Crystal & Space group & System & Functional & Remark & ZPE-uncorrected E$_{bind}$(N_i–vacancy) with attraction taken as positive [eV] & E$_b$ of interstitial N to the vacancy (with ZPE, E$_b$ > 0 for attraction) [eV] \\
\hline
HfB$_2$ & #191 & bound N–vacancy pair, with the vacancy on the Hf site,, N next to 2 B & r²SCAN & not checked against measurements & 1.02 & 1.04 \\